Simulation summary

Compound; Symmetry; Functional; Remark; Top optical phonon [cm-1]
Cl6SrTh; #148; DFT (PBEsol); without LO-TO splitting; 302